Task: estimate the r2SCAN result for Mn substituting for Si at the (101) twin boundary in MnP-type NiSi (0.99 solute atoms per nm²) (remark: a lower structure may exist).
Answer: shortest Mn-Ni contact 2.44 angstrom, shortest Mn-Si contact 2.71 angstrom, q_Bader(Mn solute) 0.83 e, expansion normal to the boundary relative to the clean boundary 0.02 angstrom and Mn dopant magnetic moment 3.93 Bohr magnetons